| compound | system | functional | result |
|---|---|---|---|
| gaseous Ru(CH3C(O)CHC(CH2)O)(acac)2 | acac: acetylacetonate | ωB97X-D3(BJ) | dipole moment μ 1.13 D |
| gaseous CrO2Et2 | name: diethyldioxochromium | ωB97M-V without VV10//ωB97X-D3(BJ) | μ 3.23 D |